Relaxed structures from a DFT study of a Si vacancy near the interface of Al2O3 on Si(001)

They can include metastable forms and reference structures, such as a clean host or a free molecule. Learned potentials proposed many of the starting structures, and made any amorphous part.

A periodic cell (Al108H8O186Si207), relaxed in HSE06:
509
Lattice="10.8885 10.8885 0 -10.8885 10.8885 0 0.0498 0.3116 31.9149" pbc="T T T"
O 1.632 15.2 0.018
O 1.376 4.249 0.062
O 3.954 7.145 0.079
O -6.75 7.331 0.155
Si -2.951 9.17 0.404
Si 0.181 5.319 0.528
Si 5.009 5.953 0.527
Si -5.678 6.139 0.507
Si 6.019 10.405 0.515
Si 0.377 16.163 0.54
Si -2.534 2.612 0.56
Si -0.229 0.466 0.702
Si 2.493 3.213 0.727
Si 2.948 8.285 0.735
Si 7.742 8.74 0.666
Si 2.719 14.162 0.723
Si -7.688 8.521 0.762
Si -0.303 11.856 0.941
O -1.187 13.286 0.895
Si -3.999 7.331 1.705
Si 6.811 6.896 1.794
Si 1.307 6.999 1.829
Si 6.875 12.232 1.841
Si 1.498 17.954 1.804
Si -1.383 4.234 1.888
Si 9.485 9.702 1.906
Si -1.361 9.954 1.9
Si -4.763 11.78 1.912
Si -0.971 14.728 1.853
Si 1.373 1.581 2.003
Si 4.005 4.395 2.007
Si 4.325 9.635 1.995
Si 4.243 15.374 1.96
Si 1.608 12.55 2.056
Si -6.469 9.991 2.192
Si -2.64 16.237 2.978
Si -2.711 5.781 3.089
Si 5.563 13.791 3.144
Si 0.01 8.449 3.163
Si -5.546 13.697 3.156
Si 0.032 19.184 3.17
Si -0.052 2.911 3.337
Si 2.628 5.706 3.342
Si 2.926 11.046 3.257
Si -2.868 11.093 3.283
Si 2.766 16.597 3.307
Si 5.569 8.212 3.352
Si -5.325 8.369 3.392
Si 8.199 11.034 3.361
Si -8.163 11.088 3.362
Si 0.207 13.727 3.543
Si -1.342 17.726 4.448
Si -4.004 4.326 4.501
Si -1.338 7.059 4.546
Si -4.057 15.032 4.465
Si -9.545 9.663 4.606
Si 1.442 9.72 4.555
Si -1.393 12.399 4.647
Si 4.216 12.467 4.599
Si -1.351 1.531 4.696
Si 1.327 4.284 4.673
Si -6.751 7.015 4.667
Si 4.092 6.967 4.67
Si 6.88 9.622 4.688
Si -6.849 12.477 4.697
Si 1.499 15.216 4.742
Si -4.014 9.699 4.768
Si -5.383 5.604 5.949
Si 0.034 11.031 5.938
Si -5.397 16.424 5.897
Si -2.632 19.107 5.94
Si 0.026 0.146 5.993
Si 2.695 2.931 6.041
Si -2.701 2.964 5.964
Si -0.011 5.684 5.972
Si -2.641 8.331 6.044
Si -8.137 8.365 5.991
Si 2.759 8.37 5.983
Si -5.439 11.094 6.02
Si 5.521 11.063 5.984
Si -2.713 13.796 5.974
Si 2.841 13.78 6.009
Si 0.032 16.533 5.981
Si -1.336 4.294 7.343
Si 4.13 4.256 7.331
Si 6.841 6.908 7.292
Si -4.039 6.956 7.346
Si 1.4 7.002 7.337
Si 9.578 9.638 7.315
Si 4.123 9.717 7.336
Si 1.399 12.413 7.301
Si 6.865 12.446 7.337
Si 4.177 15.146 7.349
Si -1.331 15.152 7.324
Si 1.401 17.886 7.349
Si 1.368 1.514 7.367
Si -6.791 9.715 7.366
Si -1.268 9.694 7.362
Si -4.048 12.435 7.363
Si 0.01 2.895 8.702
Si -2.686 5.619 8.728
Si 2.781 5.626 8.681
Si -5.409 8.332 8.694
Si 0.066 8.349 8.726
Si 5.493 8.315 8.656
Si 8.233 11.04 8.666
Si -8.151 11.055 8.729
Si -2.653 11.059 8.694
Si 2.745 11.054 8.692
Si -5.417 13.797 8.707
Si 0.033 13.77 8.674
Si 5.501 13.789 8.713
Si -2.682 16.494 8.699
Si 2.782 16.497 8.681
Si 0.054 19.238 8.715
Si 1.409 4.252 10.024
Si -4.016 9.687 10.039
Si 6.865 9.679 10.018
Si -6.769 12.42 10.042
Si 4.117 12.418 10.024
Si 1.406 15.132 10.02
Si -1.324 17.884 10.041
Si -1.326 1.512 10.08
Si -4.03 4.245 10.08
Si -6.753 6.959 10.068
Si -1.315 7.003 10.056
Si 4.144 6.968 10.057
Si -9.501 9.695 10.104
Si 1.408 9.7 10.094
Si -1.311 12.416 10.082
Si -4.036 15.138 10.062
Si 5.517 11.074 11.349
Si -2.71 2.864 11.443
Si 2.746 2.87 11.389
Si -5.355 5.625 11.443
Si 0.053 5.63 11.367
Si 5.54 5.633 11.433
Si -8.127 8.309 11.423
Si -2.671 8.339 11.442
Si 2.775 8.316 11.418
Si 8.213 8.338 11.429
Si -5.364 11.083 11.363
Si -2.706 13.767 11.435
Si 2.745 13.75 11.383
Si 0.047 16.516 11.359
Si 0.026 0.159 11.479
Si 0.036 11.048 11.472
Si -1.34 4.299 12.696
Si -6.7 9.701 12.669
Si 4.193 9.701 12.672
Si -6.719 15.087 12.687
Si 4.159 15.079 12.691
Si -1.34 15.194 12.7
Si 1.407 1.536 12.81
Si -3.982 6.977 12.849
Si 1.392 6.95 12.774
Si -1.357 9.7 12.847
Si 9.52 9.695 12.846
Si -4.053 12.392 12.828
Si 1.411 12.419 12.812
Si 6.824 12.38 12.826
Si 1.381 17.832 12.777
Si -3.98 17.868 12.847
Si 2.831 5.535 14.003
Si 2.821 16.417 14.008
Si -0.046 2.955 14.055
Si -5.358 8.433 14.099
Si 5.532 8.431 14.102
Si -8.025 11.007 14.057
Si 2.866 10.999 14.063
Si -0.041 13.844 14.054
Si -2.604 5.578 14.216
Si 0 8.289 14.16
Si -5.432 13.773 14.163
Si 5.448 13.762 14.162
Si -2.602 16.473 14.22
Si -0.013 19.173 14.161
Si 8.147 11.045 14.268
Si -2.731 11.054 14.265
Si 1.449 4.2 15.348
Si -6.731 6.976 15.255
Si 4.162 6.975 15.263
Si -9.442 9.676 15.35
Si 1.456 9.67 15.367
Si 1.447 15.083 15.364
Si -1.392 1.663 15.509
Si -1.38 12.553 15.512
Si -4.039 15.096 15.526
Si 6.84 15.091 15.518
Si -6.783 12.384 15.551
Si 4.109 12.369 15.556
Si -1.28 6.949 15.669
Si -4.109 9.699 15.699
Si 6.778 9.687 15.71
Si -1.283 17.836 15.684
Si 0.468 0.61 16.387
Si 0.473 11.494 16.398
Si 2.151 2.295 16.553
Si -5.182 5.914 16.634
Si 5.708 5.909 16.642
Si 2.683 8.128 16.629
Si 2.164 13.174 16.562
Si 2.675 19.027 16.606
Si 0.523 5.803 16.749
Si 0.525 16.694 16.764
Si -2.901 8.116 17.011
Si -2.916 13.625 17.038
Si 7.951 13.615 17.031
Si -2.905 18.996 17.032
Si -5.278 11.338 17.071
Si 5.605 11.316 17.087
O 1.573 17.911 17.14
O 1.576 7.011 17.162
O -4.029 6.93 17.261
O -4.031 17.808 17.288
O -3.904 12.281 17.497
O 6.973 12.267 17.5
H 0.164 0.331 17.822
H 4.925 5.348 17.759
O -7.31 8.722 17.794
O 3.599 8.699 17.816
H 0.161 11.206 17.827
H 4.939 16.25 17.767
O 2.134 2.36 18.217
O 0.43 5.03 18.192
O 2.188 13.241 18.226
O 0.45 15.937 18.219
O -2.357 8.756 18.384
O 8.523 8.757 18.402
O -2.619 3.344 18.462
O -2.581 14.235 18.471
O 5.219 11.243 18.726
O -5.682 11.277 18.701
Al 1.051 3.617 19.255
O -9.419 10.023 19.3
O 1.495 10.029 19.296
Al -9.291 11.731 19.278
Al 1.634 11.735 19.286
Al 1.073 14.505 19.251
Al -7.171 8.258 19.445
Al -3.851 11.777 19.392
Al 7.038 11.766 19.399
Al 3.745 8.256 19.474
O 2.49 4.667 19.594
O -5.475 7.595 19.607
O 5.446 7.602 19.643
O -2.093 11.489 19.606
O 8.793 11.488 19.609
O 2.506 15.54 19.617
O 0.354 2.037 19.748
Al 1.159 6.048 19.718
O 0.365 12.928 19.696
O -2.989 5.608 19.832
O -5.479 15.602 19.817
O 5.414 15.56 19.829
Al 1.16 16.921 19.771
Al -2.237 9.633 19.925
Al 8.655 9.626 19.945
O -2.954 16.487 19.885
Al -4.649 6.137 20.038
O 2.249 7.467 19.999
O 2.241 18.351 19.999
Al -3.277 3.765 20.128
O -0.203 7.204 20.057
Al -3.228 14.65 20.146
Al -4.614 17.031 20.071
O -0.198 18.079 20.126
O -3.983 10.163 20.281
O 6.921 10.162 20.33
O -4.29 13.182 20.302
O 6.572 13.162 20.31
Al 0.864 8.766 20.351
Al -6.441 11.099 20.373
Al 4.481 11.088 20.423
Al 0.849 19.657 20.373
O -7.98 11.945 20.464
O 2.93 11.926 20.498
Al 3.902 4.439 20.565
O 0.268 4.69 20.558
Al -1.787 6.643 20.647
Al -1.037 12.466 20.633
Al 3.91 15.282 20.594
O 0.286 15.541 20.588
Al -1.068 1.582 20.664
O -6.606 9.409 20.66
O 4.305 9.395 20.712
Al -1.763 17.508 20.74
O -0.714 9.604 20.811
O -0.721 20.52 20.837
Al -4.875 8.726 20.94
Al 6.048 8.713 20.985
O -1.84 3.124 21.133
O -2.821 8.109 21.06
O -2.812 18.982 21.105
O -1.805 13.994 21.168
O -6.735 13.926 21.589
O 4.149 13.892 21.65
O -4.782 6.583 21.785
O 6.134 6.582 21.825
O -5.673 11.619 21.892
O 5.257 11.593 21.948
O 3.42 5.499 22.008
O -0.255 11.789 22.044
Al -8.033 12.79 22.022
Al -5.036 13.378 22.046
O 6.931 14.926 22.046
O 3.413 16.345 22.023
O -0.356 0.927 22.141
Al -0.473 4.525 22.117
O 1.39 9.16 22.127
Al 2.835 12.751 22.065
Al 5.872 13.359 22.069
O -3.948 14.921 22.057
O 1.362 20.045 22.125
O -1.827 5.724 22.186
Al -0.451 15.289 22.152
O 1.57 3.138 22.331
O -1.797 16.548 22.257
O 1.553 13.957 22.408
Al -0.219 10.006 22.514
Al -0.245 20.886 22.558
O -4.707 9.128 22.708
Al 4.673 6.446 22.775
O 6.264 9.114 22.759
Al 4.657 17.333 22.754
Al -2.542 3.122 22.935
Al -2.678 8.428 22.862
Al 8.193 8.409 22.925
Al -4.251 10.916 22.902
Al 6.718 10.912 22.941
O -3.548 12.542 22.912
O 7.402 12.543 22.904
Al 2.172 4.668 22.966
O 0.724 5.646 23.041
Al -2.561 13.972 22.972
Al 2.184 15.494 22.994
Al -3.666 5.565 23.074
Al -3.666 16.427 23.117
O 0.725 16.443 23.071
O -0.892 8.302 23.195
O -2.559 10.2 23.21
O -0.909 19.122 23.174
O -6.939 7.925 23.256
O 4.011 7.949 23.286
O 8.397 10.181 23.328
O 2.193 11.717 23.322
O -8.757 11.81 23.269
Al 0.491 1.951 23.401
O -0.789 3.257 23.378
Al 2.452 8.756 23.433
O -0.812 14.014 23.444
Al 2.383 19.588 23.435
Al 0.45 12.659 23.511
O -3.241 7.137 23.924
O -5.68 13.576 23.936
Al 0.037 7.014 23.976
O 5.327 13.601 23.975
O -5.409 16.408 24.004
O 5.496 16.439 23.985
Al -0.004 17.822 23.95
O -3.231 17.99 24.008
Al -5.962 9.164 24.241
O -0.126 10.781 24.243
O -2.903 4.352 24.279
Al 5.014 9.149 24.314
O -2.936 15.193 24.315
O -0.014 21.491 24.313
O 2.946 4.134 24.438
O -5.217 10.805 24.47
O 5.775 10.796 24.519
O 2.999 15.024 24.471
O 1.483 7.852 24.621
O 1.435 18.662 24.614
O 3.236 9.735 24.744
O -7.752 9.758 24.664
Al -6.174 15.05 24.706
Al 4.775 15.071 24.703
Al -1.76 10.45 24.783
Al 9.225 10.38 24.904
Al -8.932 11.253 25.008
Al -5.958 12.258 25.04
Al 2.191 11.301 25.086
Al 5.128 12.288 25.091
O 0.938 2.067 25.211
O 1.088 12.902 25.283
O -0.612 6.169 25.381
O -0.632 16.996 25.37
Al -1.995 5.058 25.576
Al -3.516 7.659 25.604
O -5.21 8.258 25.595
O -2.368 9.024 25.642
O -7.583 12.405 25.641
Al -2.024 15.914 25.591
O 5.729 8.251 25.687
O 3.493 12.429 25.658
Al -3.477 18.502 25.712
Al 2.248 3.106 25.819
O 8.582 8.968 25.77
Al 2.377 13.976 25.852
O -2.368 11.485 26.076
O 8.628 11.427 26.224
Al 2.04 8.424 26.253
Al 1.914 19.26 26.253
O -3.162 6.088 26.405
O -9.504 10.149 26.487
O 1.533 10.225 26.514
O -5.118 12.862 26.493
O -6.414 15.197 26.485
O 4.545 15.199 26.479
O -3.149 16.914 26.506
O 1.82 4.904 26.58
O 5.92 12.851 26.578
O 1.867 15.713 26.688
O 3.425 18.279 26.719
O -1.029 4.215 26.816
O 3.49 7.391 26.796
O -1.006 15.081 26.788
Al 0.255 16.56 26.937
Al 0.272 5.776 26.956
Al -3.6 12.233 27.018
Al 3.382 5.655 27.072
Al 3.461 16.561 27.055
Al 7.399 12.182 27.19
O 0.82 7.556 27.265
Al -5.736 8.074 27.346
Al -2.696 9.747 27.279
O 0.733 18.327 27.265
Al 8.233 9.65 27.427
Al 5.219 8.043 27.469
O -3.652 8.27 27.633
O 7.246 8.185 27.721
Al 0.427 10.845 27.748
O -8.229 13.741 27.686
Al -6.21 13.713 27.652
O 2.838 13.713 27.695
Al 4.787 13.724 27.688
Al 0.362 21.669 27.8
O -0.979 9.753 27.852
Al -1.27 13.837 27.938
Al -1.22 2.952 27.982
O -2.962 13.5 28.002
Al -3.273 6.579 28.122
O -3.908 10.865 28.059
O -0.974 20.514 28.07
O -5.256 6.509 28.182
O 7.072 10.816 28.228
O -0.214 12.449 28.19
O 7.962 13.489 28.183
O -0.295 1.48 28.34
O 5.672 6.454 28.321
O -6.282 9.387 28.264
Al -3.301 17.339 28.258
O 4.708 9.364 28.419
O -1.446 6.888 28.502
Al -0.298 8.192 28.507
Al -0.281 18.916 28.621
O 0.507 5.227 28.7
O -6.541 12.196 28.684
Al 1.934 15.106 28.702
O 0.435 16.014 28.706
O -1.535 17.694 28.723
Al 1.881 4.163 28.824
O 3.325 5.199 28.84
O 4.48 12.192 28.793
O 3.344 16.167 28.824
Al -8.255 12.396 28.906
Al -5.503 10.72 28.956
O -9.141 10.901 28.965
Al 2.769 12.436 28.972
O -5.303 14.548 28.966
O 5.615 14.661 28.983
Al 5.482 10.694 29.147
O 1.664 11.074 29.124
O -2.93 5.222 29.252
Al 5.008 5.279 29.439
O -2.978 15.882 29.398
Al 5.018 16.302 29.41
Al -3.622 14.2 29.537
Al 7.311 14.514 29.524
Al -1.086 5.406 29.607
O -1.003 3.502 29.665
O -1.076 14.247 29.701
Al -1.127 16.163 29.71
O 1.733 13.668 29.818
O 1.622 2.678 29.871
O 0.307 8.85 29.942
Al 0.117 12.984 29.942
O 0.593 19.423 29.972
Al -0.058 2.067 30.184
Al -9.509 9.941 30.432
Al 1.121 10.156 30.595
O -5.201 10.85 30.657
O -3.571 12.933 30.75
O 5.725 10.873 30.859
O -5.37 5.727 31.006
O -0.622 6.034 31.15
H -2.306 8.796 31.131
O -10.544 11.32 31.053
O -5.464 16.383 31.077
H 8.234 8.72 31.193
O 0.101 11.721 31.201
O 7.53 14.094 31.165
O -0.575 16.757 31.237
O -8.249 9.786 31.546
O 2.368 9.707 31.647
Si -4.128 11.625 31.565
H 3.507 13.739 31.57
H -7.537 13.784 31.564
O -1.113 2.024 31.9
